First-principles data

single O atom inserted into amorphous Ta₃₉Al₁₄N₄₇, mean over cells, without zero-point energy by RPBE on rescaled r2SCAN geometries (remark: not checked against measurements; a most stable site has a host atom moved to another place, and a lower one may have been missed; a lower path may have been missed; an unconverged hop may be higher; the glass itself settled at a site, which makes this unsure; for H in metallic glasses such barriers are mostly above the measured ones; a learned potential made the glass) => diffusion activation energy E_D 2.44 eV
single O atom inserted into amorphous W₃₉Si₂₃N₃₈, in one cell, at the highest saddle of the easiest endless path, with nearby atoms Si 1.70, Si 1.76, Si 1.83, W 2.42 Å away, without zero-point energy by PBEsol on rescaled r2SCAN geometries (remark: not checked against measurements; a site's energy may be too low, if the glass itself settled; a cell of the glass isn't fully settled; the settled glass's own saddles weren't calculated, which makes the barrier unsure; a most stable site has a host atom moved to another place, and a lower one may have been missed; a lower path may have been missed; for H in metallic glasses such barriers are mostly above the measured ones; a learned potential made the glass) => diffusion activation energy E_D 3.33 eV